compound & space group & theory & remark & energy relative to the Fm$\bar{3}$m phase [meV atom⁻¹] \\
\hline
hexagonal AlGaNi$_{2}$ & No. 194 & DFT (LDA) & doubtful: it includes the strain energy of another functional's geometry & 42.66 \\